Simulation summary

According to RPBE//rev-vdW-DF2, SiHCl3(ad) → SiCl3(ad) + H(ad) on Ni/Si-terminated NiSi(111) precovered with 7.8 × 10¹⁴ Ni atoms/cm² (A = 1.16 nm²) (remark: no saddle, as the path falls straight to the products) has an apparent barrier along the proposed path, referenced to the gas-phase reactant of -0.44 eV. According to RPBE//rev-vdW-DF2, the dissociation of adsorbed RhCl3 into adsorbed RhCl2 and Cl on C2H5-precovered Rh(111) (5.0 C2H5 per nm²) (A = 1.01 nm²) (remark: no saddle, and the path may rise further) has an apparent barrier along the proposed path, referenced to the gas-phase reactant of -1.13 eV. According to RPBE//rev-vdW-DF2, Cl abstraction from adsorbed SiCl3N(C(CH3)(NCH3))(CH3), giving SiCl2N(C(CH3)(NCH3))(CH3)* and Cl*, on Sc/Si-terminated ScSi(010) (axes c < a < b) (remark: no saddle, as the path falls straight to the products; a reactant or product has no intact minimum) has an apparent barrier along the proposed path, referenced to the gas-phase reactant of -0.38 eV. At the rev-vdW-DF2 level, O2* dissociation to 2 O* on CH2CHCH2/Ir(211) at a coverage of 1.8 CH2CHCH2/nm² (A = 1.09 nm²) (remark: this method missed its lab check on clean surfaces' barriers; any barrier to entering the layer is left out; no saddle was found on the path) shows an apparent barrier along the proposed path, referenced to the gas-phase reactant of -2.60 eV. At the optB88-vdW//rev-vdW-DF2 level, the dissociation of adsorbed WBr5 into adsorbed WBr4 and Br on W-covered, Si-terminated tetragonal WSi2(112) (18.5 W nm⁻²) (A = 1.24 nm²) (remark: the same calculation in rev-vdW-DF2 missed its lab check on clean surfaces' barriers; the layer is metastable; no saddle, as the path falls straight to the products; a reactant or product has no intact minimum; further bonds break past the saddle) shows an apparent barrier along the proposed path, referenced to the gas-phase reactant of -9.01 eV. According to r²SCAN+rVV10//rev-vdW-DF2, breakdown of I2 already adsorbed on mixed aluminum/nickel-terminated NiAl(110) into 2 adsorbed iodine atoms (remark: the same calculation in rev-vdW-DF2 missed its lab check; no saddle, as the path falls straight to the products; a reactant or product has no intact minimum) has an apparent barrier along the proposed path, referenced to the gas-phase reactant of -1.50 eV. According to rev-vdW-DF2, the elementary step Al(C2H5)2I* → Al(C2H5)2* + I* on the Al/Cu-terminated θ-CuAl2(101) surface (remark: this method missed its lab check; no saddle was found on the path; the top lies below the separated reactants or products) has an apparent barrier along the proposed path, referenced to the gas-phase reactant of -1.66 eV. According to r²SCAN+rVV10//rev-vdW-DF2, the reaction AlCl3* → AlCl2* + Cl* on Al-terminated Al3Ti(110) precovered with 3.6 CH3CH(CH3)O per nm² (1.4 nm² cell) (remark: the same calculation in rev-vdW-DF2 missed its lab check on clean surfaces' barriers; the layer rearranges into a higher form than its reference, and a lower one may exist; no saddle was found on the path) has an apparent barrier along the proposed path, referenced to the gas-phase reactant of -1.94 eV and an E_max(covered) − E_max(clean) along the proposed path, each referenced to the gas of -0.09 eV. According to rev-vdW-DF2, SiH2I2* scission to SiHI2* + H* on Si-terminated RhSi (011) (MnP structure type, axis convention b < a < c) precovered by 8.8 Cl nm⁻² (A = 1.58 nm²) (remark: this method missed its lab check on clean surfaces' barriers; any barrier to entering the layer is left out; no saddle, and the path may rise further) has an apparent barrier along the proposed path, referenced to the gas-phase reactant of -0.21 eV. At the rev-vdW-DF2 level, MoOCl4* → MoCl4* + O* on Mo(321) precovered with 16.2 B/nm² (A = 1.11 nm²) (remark: this method missed its lab check on clean surfaces' barriers; the search may have missed a lower arrangement of the layer; the barrier may be far too high, as the top wasn't joined to the reactant; no saddle, as the path falls straight to the products) shows an apparent barrier along the proposed path, referenced to the gas-phase reactant of -3.30 eV.